Computed values

With MACE-MPA-0 (machine-learned potential), we obtain for K3Ta2NbS9 (P4/mmm, #123) (remark: without LO-TO splitting) a highest phonon wavenumber at q = 0 (without LO–TO splitting) of 337 cm⁻¹.
With EAM (force field), we obtain for TiWAl6 (P4/mmm) (-2.4% biaxial strain in the (001) plane) a cell volume per atom of 17 Å^3/atom.
Calculations on MoSSe (P63mc, #186) (+0.8% uniaxial strain along [1-100]) with DFT-LDA yield a cell volume per atom of 18 Å^3/atom.
Calculations on TaPbS2 (P63/mmc, #194) with r2SCAN meta-GGA yield a cell volume per atom of 22 Å^3/atom.
Calculations on AlN (at 2.5 GPa) with HSE06 hybrid DFT yield a computed min. direct gap of 5.668 eV. In experiments on AlN (P63mc) at ambient pressure, the band gap is 6.02 eV.
Calculations on VSiC2 (P3m1, #156) (+1.6% biaxial strain in the (0001) plane) with DFT (PBE) yield a density of states within about 0.2 eV of the Fermi energy of 0.393 states/eV per atom.
Calculations on HfTa3C4 (C2/m, #12) (-2% biaxial strain in the (100) plane) with r2SCAN meta-GGA yield a density of states within about 0.2 eV of the Fermi energy of 0.262 states/eV per atom, a ΔE vs. the undeformed cell of 19.49 meV atom⁻¹ and a mean in-plane stress σ∥ (positive = tensile) of -13.94 GPa.
Calculations on LiHfZr2 (Pmm2, #25) (at 3 GPa) with DFT (PBEsol) yield a cell volume per atom of 20 Å^3/atom.
Calculations on TiNi3GeSi3 (Pm, #6) with DFT (PBE) yield a minimum first-shell coordination distance d_min of Ge of 2.371 Å and a distance from Ge to its farthest first-shell neighbor of 2.736 Å.
Calculations on cubic RbCdF3 (+2.25% shear strain between [001] and [110]) with HSE06@PBE yield a computed band gap of 5.1 eV.
Calculations on ordered In0.5Ga0.5As (R-3m, #166) (+1.6% biaxial strain in the (0001) plane) with DFT (PBEsol) yield a density of states within about 0.2 eV of the Fermi energy of 0.556 states/eV per atom and a ⟨vF⟩ of 7.731 10⁵ m/s.
Calculations on L12 TiPd3 (Pm-3m, #221) (on the lattice of TiZn3) with r2SCAN meta-GGA yield a computed band gap of 0.0 eV.
With PET-OMat-S (machine-learned potential), we obtain for CoNiAl2 (R3m, #160) a G_VRH of 55.99 GPa, an isotropic Young's modulus in the Voigt–Reuss–Hill (VRH) scheme of 146.7 GPa, a stiffness matrix element C11 of 185.7 GPa, a stiffness matrix element C12 of 111.4 GPa, a stiffness matrix element C13 of 66.65 GPa and a stiffness matrix element C33 of 306.3 GPa.
Calculations on Sc2InAlN4 (P4/mmm, #123) (on the lattice of Sc2GaAlN4) with DFT (PBEsol) yield a G_VRH of 171.6 GPa, an isotropic Young's modulus in the Voigt–Reuss–Hill (VRH) scheme of 426.7 GPa, a stiffness matrix element C11 of 533.7 GPa, a stiffness matrix element C12 of 162.1 GPa and a stiffness matrix element C13 of 155.8 GPa.
With MACE-MPA-0 (machine-learned potential), we obtain for Zr4MoN5 (R-3m, #166) an E_f of -1.4 eV/atom.
Calculations on HgMg5Te6 (Cm, #8) with HSE06@PBE yield a computed min. direct gap of 2.373 eV.